Calculated properties

[r2SCAN meta-GGA] MgO, Mn_Mg defect, neutral, 5 unpaired electrons: displacement of Mn from the lattice site = 0.00 Å
[r2SCAN meta-GGA] α-Al2O3 [R-3c], Mn on Al's site, charge -1, 5 unpaired electrons: displacement of Mn from the lattice site = 0.19 Å